DFT results

| crystal | space group | case | functional | remark | result |
|---|---|---|---|---|---|
| SH⁺ formation by elimination of neutral Sb(SH) from gas-phase Sb(SH)$_{2}$⁺ | - | - | ωB97M-V//ωB97X-D3(BJ) | not checked against measurements | dissociation energy D_0 5.50 eV |
| isolated system of one neutral argon atom and one neutral bromine atom | - | lowest state found, referenced to the free atoms | scalar-relativistic PBE0 | not checked against measurements | interatomic potential at 3 Å 0.039 eV |
| TiSi2 | Fddd | Ta migration by the interstitial mechanism, axes a < b < c | DFT (r2SCAN) | not checked against measurements; a lower, disordered structure isn't counted | E$_{m}$ along [101] 1.52 eV; E$_{m}$ (3D) 1.73 eV; formation energy of the highest transition state for Ta migration, referenced to bulk Ta 4.28 eV; energy of the true interstitial relative to the lowest-energy configuration, in which it occupies a host site 0.39 eV; interstitial migration energy E$_{m}$ along a path that never takes a substitutional site 1.34 eV |
| the reactant complex of the gas-phase ligand exchange MoCl4 + Si2H6 → MoHCl3 + SiH3SiH2Cl | - | triplet | r²SCAN-D4//ωB97X-D3(BJ) | not checked against measurements | H − H(separated reactants) at 298 K -9.2 kJ/mol |
| bare RuAl(110) | - | surface Ru atom (bonded to H, 6 Al and 4 Ru, and to C and B of the adsorbate; 0.1 Å above the adsorbate-free surface's top heavy atom; one of 2 alike) beside intact adsorbed BMe3, coverage 1.00 per nm² | r²SCAN+rVV10 | - | distance from surface Ru to the bonded B atom of the adsorbate 2.59 Å |
| bare Ru(0001) slab | - | reaction HfCpCl3 → C5H4Cl3Hf* + H* (by C-H scission; HfCpCl3 = trichloro(cyclopentadienyl)hafnium), lateral cell area 1.01 nm², under 10 Pa of gas | transition-state theory on optB88-vdW//r²SCAN+rVV10 | r2SCAN+rVV10 missed its lab check on sticking probabilities; the adsorbed molecule has a nearly broken bond | Arrhenius E$_{a}$ of the reaction from the adsorbed state at 250 °C 1.06 eV; log10 of the first-order rate constant for reaction of the adsorbed species, in s⁻¹, at 250 °C 2.8 |
| Se-site Ru in free-standing 2H-WSe$_{2}$ single layer | - | - | rev-vdW-DF2 | - | preferred charge state when the Fermi level lies at the middle of the band gap 0.00 e |
| amorphous form of InGaZnO$_{4}$ | - | O atom (bonded to 1 In and 2 Ga at 1.83 to 2.10 Å), defect-free, melt-quenched sample 4 | r²SCAN with semicore states | such values missed their lab check; a learned potential made the glass | C_Q (e²qQ/h) of ¹⁷O 4.79 MHz |
| ZrOs | Pm-3m | r2SCAN structure | LAK | - | average Fermi velocity 9.27 ×10⁵ m/s |
| H-terminated Si(110) (one H per top-layer Si atom) | - | Si2H6 adsorbed, in-plane cell area 1.25 nm² | transition-state theory on ωB97M-V//r²SCAN+rVV10 | not checked against measurements | log10 of the first-order rate constant for molecular desorption in s⁻¹ at 150 °C 12.5; log10 of the first-order rate constant for molecular desorption in s⁻¹ at 250 °C 13.0 |
| zinc-blende boron nitride | - | nitrogen–boron divacancy (V$_{N}$–V$_{B}$), charge -1, spin 1/2, about Cs symmetry, nucleus: N with 4 B at 1.56 to 1.59 Å, 2.45 Å from the atom with the most spin, mean of 2 alike | hybrid DFT (HSE06) | - | ¹⁴N isotropic hyperfine coupling constant 7.50 MHz; b(¹⁴N) in A∥ = a + 2b 2.44 MHz; ¹⁴N NQCC 0.18 MHz; EFG asymmetry parameter η 0.13; local spin population from Voronoi analysis 0.038 electrons; integrated s spin density inside the atomic PAW sphere 0.003 electrons |
| anatase-type TiO$_{2}$ with Zr occupying 6 of the Ti sites in 8 formula units | - | one SQS supercell relaxed to zero stress, P-1 symmetry, parent anatase axes, a ≤ b | PBEsol on r²SCAN+rVV10 geometries | not checked against measurements | mean Born dynamical charge of oxygen in the a direction -2.86 e; average Born effective charge of O along the b axis -2.87 e; mean Z*$_{cc}$(O) -2.59 e |
| gaseous [MgF2]2 | - | name: magnesium difluoride dimer | B2GP-PLYP-D3(BJ)//ωB97X-D3(BJ) | not checked against measurements | adiabatic ionization energy 12.21 eV; electron affinity (vertical) 0.54 eV; adiabatic EA with rearrangement of the anion 1.36 eV; anion vertical detachment energy (after anion rearrangement) 2.40 eV |
| GaAs (gallium monoarsenide) | - | N substituting for As (N$_{As}$), neutral charge state | HSE06 (partly with r²SCAN force constants) + T-matrix and Boltzmann transport | the same calculation in r2SCAN missed its lab check | defect concentration for a 10% reduction in lattice thermal conductivity at 300 K 2.4e+19 cm^-3; defect concentration for a 50% reduction in lattice thermal conductivity at 300 K 4.5e+20 cm^-3 |
| cubic diamond (carbon) | - | Cu interstitial (Cu$_{i}$) | DD-RSH-CAM | a lower state may be missing; less sure for a partly filled d or f shell; this method missed its lab check | (0/+) thermodynamic transition level above the valence band edge 3.58 eV; (0/+) thermodynamic transition level below the conduction band edge 1.98 eV; (2-/0) thermodynamic transition level above the valence band edge 4.51 eV; (2-/0) thermodynamic transition level below the conduction band edge 1.05 eV |
| uncovered, distorted (100) face of TaN in its cubic phase | - | surface Ta atom (bonded to H and 4 N, and to Si of the adsorbate; 0.6 Å below the adsorbate-free surface's top heavy atom) beside reacted SiH3(NiPr2) (split into C6H16NSi (on N and Ta) and H (on Ta)), at a coverage of 0.65/nm² | r²SCAN ΔSCF on r²SCAN+rVV10 geometries | its lab check passed, but had no case like this; the thin slab distorts; the surface is metastable, as it has a lower form; the slab is probably too thin, so it may be 0.4 eV off; its calibration, in a metal, may not carry over; other products may be lower | tantalum 4f7/2 electron binding energy below the Fermi level after calibration against a single experimental peak 23.25 eV |
| Mo(110) (clean surface) | - | Mo atom (in Cl4Mo; bonded to 4 Cl, and to 3 Mo of the surface) of the adsorbed product of the step MoCl5 → MoCl4* + Cl*, at a coverage of 0.89/nm² | PBEsol ΔSCF on r²SCAN+rVV10 geometries | its lab check passed, but had no case like this; the product may have lower forms; less sure for a transition metal in a compound | molybdenum 3d5/2 electron binding energy below the Fermi level after calibration against a single experimental peak 227.82 eV; E$_{B}$(Mo 3d5/2) − E$_{B}$(substrate Mo 3d5/2) -0.08 eV |
| CH_ads + O_ads → OH_ads + C$_{ads}$ on the (111) surface of rhodium | - | - | rev-vdW-DF2 | not checked against measurements | reaction energy with each species adsorbed separately 0.57 eV |
| gas-phase reaction HfCl$_{2}$(NH$_{3}$)⁻ → HfCl(NH$_{3}$)⁻ + Cl | - | - | ωB97M-V//ωB97X-D3(BJ) | not checked against measurements; a ground state's spin is unsure | dissociation energy D_0 5.43 eV |
| monoclinic zirconium(IV) oxide | - | In substituting for Zr (In$_{Zr}$), lowest-energy configuration for each charge state | hybrid DFT (HSE06) | not checked against measurements | lowest diagonal component of the elastic dipole tensor in its principal axes, for charge state -1 and a Fermi level at the valence band edge (positive if it swells the crystal) 1.5 eV; P$_{2}$ (principal elastic dipole components ordered P$_{1}$ ≤ P$_{2}$ ≤ P$_{3}$, positive = expansive), q = -1, E$_{F}$ = E$_{VBM}$ 2.8 eV; elastic dipole tensor, max. principal value (q = -1, E$_{F}$ at VBM, > 0 for expansion) 6.5 eV |
| gaseous Ta(OEt)3 | - | name: triethoxotantalum | ωB97M-V without VV10//ωB97X-D3(BJ) | not checked against measurements | mean static electronic polarisability 22.5 Å³ |
| α-cristobalite SiO$_{2}$(101) surface with 4.9 NH$_{2}$/nm² | - | band of the rock of NH2 bonded to Si (one mode per cell) at the reacting site before the step N-H* + SiMe3(NMe2) → N-SiMe3* + HNMe2, 1.6 nm² per periodic cell | DFT (PBEsol) | such values missed their lab check in r2SCAN+rVV10; one of several forms of this termination | harmonic wavenumber 917 cm^-1 |
| TiN(100) (bare) versus OH-terminated a-SiO$_{2}$ at 4.1 per nm² | - | initial uptake of bis(tert-butylimido)bis(dimethylamido)molybdenum after the inhibitor trimethoxy(propyl)silane (100 Pa; a layer with a one-molecule gap in each cell wherever it stays), precursor pressure of 10 Pa | transition-state theory on r²SCAN+rVV10 (no better than guessing on published processes) | this method missed its lab check on sticking probabilities; first steps on ideal surfaces, not a film's selectivity; one patch of a glass that a learned potential made; the limits are for a further step that takes 1 s or no time; the slab has a lower form; this approach missed its lab check on selectivity; uptake on SiO2 may be too high; uptake on TiN(100) may be too high | lower-bound estimate of the decadic logarithm of the uptake-rate ratio of TiN(100) to SiO$_{2}$ at 150 °C -14.4; log10(r_TiN(100)/r_SiO$_{2}$) upper bound (150 °C) -11.1 |
| amorphous In-Ga-Zn oxide (In:Ga:Zn = 1:1:4) | - | O atom (bonded to 1 In and 3 Zn at 1.97 to 2.42 Å), defect-free, quenched sample 1 | r²SCAN with semicore states | such values missed their lab check; a learned potential made the glass | C_Q (e²qQ/h) of ¹⁷O -2.66 MHz |
| wurtzite GaN | P63mc | interstitial Ni, charge +2, spin 1, about C3v symmetry, nucleus: Ga with 4 N at 1.94 to 1.99 Å, 3.79 Å from the atom with the most spin, mean of 3 alike | r²SCAN on HSE06 geometries | the isotropic part lacks core polarization; in a test radical the isotropic part was over 25% off the all-electron value | ⁶⁹Ga isotropic hyperfine coupling -1.37 MHz; anisotropic part (A∥ − a$_{iso}$)/2 of the ⁶⁹Ga hyperfine interaction 0.80 MHz |
| gas-phase reaction Al(CH3CH(CH3)O)(CH3)2 + HOSiH2OSiH2OH → Al(OSiH2OSiH2OH)(CH3)2 + CH3CH(CH3)OH | - | path: proton relay through the neighboring OH; second reactant: a molecular model of a pair of neighbouring silanols; surface modeled: silica | PW6B95-D3(BJ)//ωB97X-D3(BJ) | not checked against measurements; the saddle lies below the separated products; the direct proton transfer may be lower | activation enthalpy at 298 K relative to the separated reactants on the singlet surface -101.2 kJ/mol |
| Si–N bond cleavage in SiF$_{3}$-NHSiH$_{3}$ (a silicon nitride cluster model) by HF$_{2}$⁻ with NH$_{4}$⁺ in aqueous solution | - | 3 extra explicit H2O, [preassociated etchant] = 1 M, associative mechanism | ωB97M-V/SMD//B3LYP-D4 | this method missed its lab check; no saddle was found, so a constrained structure stands in for it | Gibbs free energy of the fourth transition state (Si-N bond cleavage) relative to the separated reactants at 25 °C -51.8 kJ/mol |
| YAl$_{3}$N$_{4}$ | Cm | C interstitial (C$_{i}$), ordered alloy | DFT (r2SCAN) | - | shortest C–N bond length, q = +4 1.22 Å; shortest C–N bond length, q = +2 1.33 Å; shortest C–N bond length, q = +1 1.23 Å; shortest C–N bond length, q = 0 1.32 Å; shortest C–N bond length, q = -1 1.40 Å; shortest C–N bond length, q = -2 1.50 Å |
| ZnCl$_{2}$(AsH$_{3}$) → ZnCl(AsH$_{3}$) + Cl (gas phase) | - | - | r²SCAN-D4//ωB97X-D3(BJ) | not checked against measurements | bond dissociation energy (BDE) at 0 K 4.46 eV |
| initially clean Ir(111) after adsorption of 15.7 N atoms per nm² | - | 0.76 nm² slab cell | rev-vdW-DF2//r²SCAN+rVV10 | a rebuilt layer, which a real surface needn't reach; r2SCAN+rVV10 missed its lab check on level shifts | surface work function 6.04 eV; Δφ vs. the unmodified surface 0.27 eV |
| SiF$_{3}$–CH$_{3}$ + HF$_{2}$⁻(aq) (Si–C cleavage, low-k SiCOH cluster model) | - | 1 further explicit water, etchant at 1 mol/L, associative path | ωB97M-V/SMD//B3LYP-D4 | this method missed its lab check; the change with temperature is unreliable; B3LYP-D4 and ωB97M-V disagree, so the saddle may be misplaced; with so few waters the separated reactants lie too high, so the etchant seems too reactive | ΔG‡(80 °C, largest rise from reactants or any earlier minimum) 131.0 kJ/mol; decadic logarithm of the Eyring–Polanyi rate per bond in s⁻¹ at 80 °C with etchant at 1 mol dm⁻³ -6.5 |
| gas-phase reaction cyclo[C(CH2CH3)CH2CH2CH2CH2CH] → cyclo[C(CH2)CH2CH2CH2CH2CH] + CH3 | - | - | a collision-limit estimate on CCSD(T)//PBE0-D3(BJ) with Lindemann falloff | not checked against measurements | log10(k$_{max}$ / s⁻¹) at 300 °C in 100 Pa N$_{2}$, with k$_{max}$ an upper bound on the rate constant -9.6 |